Computed values

1. O at the Σ19 (331)[1-10] symmetric tilt grain boundary in fcc Cu, interstitial impurity, 0.9 impurity atoms per nm²: DFT (r2SCAN) min. O-Cu interatomic distance, d_min 2.01 Å, Bader partial charge on the O solute -1.11 e, expansion normal to the boundary relative to the clean boundary 0.05 Å